Computed values

crystal & case & method & remark & result \\
\hline
N-decorated V_O near the interface between Al$_{2}$O$_{3}$ and In$_{0.5}$Ga$_{0.5}$As(110) & 0.3 Å into the amorphous Al2O3 from interface 1, the upper (110) face of In0.5Ga0.5As against Al2O3 & HSE06 & one site in one model; includes a wider rearrangement of the stack; not checked against measurements & passivation reaction energy relative to N$_{2}$ molecules, with the Fermi level at In$_{0.5}$Ga$_{0.5}$As midgap (negative if exothermic) -0.65 eV; passivation reaction energy (negative if exothermic) from NH$_{3}$, releasing 3/2 H$_{2}$, Fermi level at mid-gap of In$_{0.5}$Ga$_{0.5}$As 0.46 eV \\
N-decorated As vacancy near the Al$_{2}$O$_{3}$ interface on the Ga-terminated GaAs(001) surface & 1.7 Å into the GaAs from interface 1, the upper cation-terminated (001) face of GaAs against Al2O3 & HSE06 & one site in one model; the defect moves or rebonds away from this site; includes a wider rearrangement of the stack; a lower state of another sort isn't counted; not checked against measurements & passivation reaction energy relative to N$_{2}$ molecules, with the Fermi level at GaAs midgap (negative if exothermic) -0.65 eV; passivation reaction energy (negative if exothermic) from NH$_{3}$, releasing 3/2 H$_{2}$, Fermi level at mid-gap of GaAs 0.46 eV \\